Simulation summary

In experiments on SnTe (rock-salt, Fm-3m), the band gap is 0.3 eV (0 K, direct). Within DFT-HSE06, tin telluride (P6_3/mmc) (started as wurtzite) is found to have a calculated smallest direct gap of 0.762 eV.
TaW2Nb (P2/m) (-1.6% biaxial strain in the (001) plane) was studied in DFT-PBE, where its mean atomic volume equals 17 Å3/atom.
Within DFT-PBEsol, NbTiCN (P4/mmm) is found to have a mean atomic volume of 10 Å3/atom.
Within DFT-PBE, Al3InO6 (Cm) is found to have a theoretical density of 4.450 g/cm³, a mean nearest-neighbor separation of 1.834 Å, a cell length a of 12.40 Å, a lattice parameter b of 3.070 Å, a unit cell dimension c of 5.865 Å and a conventional unit cell angle β of 102.8 degrees.
Ti2ZrGeO8 (P2) (+3% uniaxial strain along [010]) was studied in DFT (LDA), where its total energy per atom referenced to zero strain equals 5.204 meV/atom and its stress along the uniaxial loading direction (positive for tension) equals 4.898 GPa.
Within DFT-PBE, a 2D sheet of Hf4SSe7 is found to have a mean nearest-neighbor separation of 2.652 Å, a height difference Δz between the highest and lowest atoms of 3.223 Å, a cell length a of 3.760 Å, a lattice parameter b of 13.01 Å and an average Hf-site bond length (6 nearest neighbors) of 2.672 Å.
MgO (Fm-3m) (-1.2% biaxial strain in the (001) plane) was studied in PET-OMAD-S+D3(BJ) (machine-learned potential), where its total energy per atom referenced to zero strain equals 3.074 meV/atom and its mean in-plane stress (negative in compression) equals -4.593 GPa.
Within DFT-r2SCAN, ZnMgGeSiO6 (R3) is found to have a calculated VBM–CBM gap of 4.0 eV.
HfO2 (P42/nmc) (+3% uniaxial strain along [001]) was studied in DFT (LDA), where its total energy per atom referenced to zero strain equals 9.551 meV/atom and its stress along the uniaxial loading direction (positive for tension) equals 9.216 GPa.
Mg2SrCO (P3m1) (-2.4% biaxial strain in the (10-10) plane) was studied in DFT-PBEsol, where its total energy per atom referenced to zero strain equals 8.460 meV/atom and its mean in-plane stress (negative in compression) equals -3.766 GPa.
Within DFT-PBEsol, MnFe2Pd4Ni5 (Pmm2) (+2.4% biaxial strain in the (100) plane, other dimensions held) is found to have a density of states within about 0.4 eV of the Fermi energy of 0.803 states/eV per atom, a spin polarization near the Fermi level of -46.34 %, a highest spin moment of any atom of 3.749 μB and a mean in-plane stress (negative in compression) of 9.322 GPa.
Within rSCAN, BaSnHf2O6 (P4/mmm) (at 2 GPa) is found to have a mean atomic volume of 14 Å3/atom.